Simulation summary

Cd6STe5 [P3m1], neutral cadmium-site vacancy (V_Cd) (site 1 of 6), 36-atom simulation cell, with respect to the elemental phases | MACE-MPA-0 (machine-learned potential) | formation enthalpy: 1.68 eV
MoIr7 [Fm-3m], neutral Mo-on-Ir antisite (next to 12 Ir), 32-atom cell, Ir-rich | HSE06 hybrid DFT (remark: doubtful: it includes the strain energy of another functional's geometry) | formation enthalpy: -0.01 eV
BeCdGe2As4 [I-4], neutral lithium interstitial defect (Li_i), 32-atom simulation cell, with respect to the elemental phases | DFT-LDA (remark: doubtful: it includes the strain energy of another functional's geometry) | formation enthalpy: -0.42 eV
Ru6Al5P [Immm], neutral aluminum-site vacancy (V_Al) (site 1 of 3), 24-atom simulation cell, with respect to the elemental phases | r2SCAN meta-GGA | formation enthalpy: 3.65 eV
tetragonal barium tungsten oxide, neutral fluorine interstitial defect (F_i), 24-atom simulation cell, with respect to the elemental phases | DFT (PBEsol) | formation enthalpy: -0.46 eV
CaPd2SiP [I4mm], neutral silicon-on-palladium antisite (Si_Pd), 25-atom simulation cell, with respect to the elemental phases | r2SCAN meta-GGA | formation enthalpy: 1.84 eV
marcasite FeS2 [Pnnm], neutral Fe vacancy, 24-atom cell, Fe-rich | DFT-LDA | formation enthalpy: 3.52 eV
BaSrPtZn [R3m], neutral barium-on-strontium antisite (Ba_Sr), 28-atom simulation cell, with respect to the elemental phases | DFT-LDA (remark: doubtful: it includes the strain energy of another functional's geometry) | formation enthalpy: 0.00 eV
SrZnB2O5 [C2], neutral O vacancy (site 3 of 3), 27-atom cell, from the pure elements | HSE06 hybrid DFT (remark: doubtful: it includes the strain energy of another functional's geometry) | formation enthalpy: 5.28 eV
MgZn6O7 [R3m], neutral magnesium-on-zinc antisite (Mg_Zn) (site 5 of 6), 42-atom simulation cell, with respect to the elemental phases | SOGGA (remark: doubtful: it includes the strain energy of another functional's geometry) | formation enthalpy: -2.39 eV
YbCu4Cd [F-43m], neutral Cd vacancy, 24-atom cell, from the pure elements | HSE06 hybrid DFT (remark: doubtful: it includes the strain energy of another functional's geometry) | formation enthalpy: 1.14 eV
Hf3Ta2Ga3 [P-31m], neutral Hf vacancy, 48-atom cell, from the pure elements | r²SCAN+SOC (remark: doubtful: it includes the strain energy of another functional's geometry) | formation enthalpy: 4.38 eV
Hf2AlN MAX phase, neutral nitrogen-site vacancy (V_N), 32-atom simulation cell, with respect to the elemental phases | SevenNet-0 (machine-learned potential) | formation enthalpy: 4.05 eV
Sc5Bi4Te [I4/m], neutral oxygen interstitial defect (O_i), 30-atom simulation cell, with respect to the elemental phases | DFT (PBEsol) | formation enthalpy: -2.77 eV
potassium lutetium double tungstate [C2/c], neutral lutetium-site vacancy (V_Lu), 48-atom simulation cell, with respect to the elemental phases | r2SCAN meta-GGA | formation enthalpy: 15.67 eV
Ca3Cu2Ni2As4 [P-3m1], neutral copper-site vacancy (V_Cu), 33-atom simulation cell, with respect to the elemental phases | DFT-LDA (remark: doubtful: it includes the strain energy of another functional's geometry) | formation enthalpy: 0.58 eV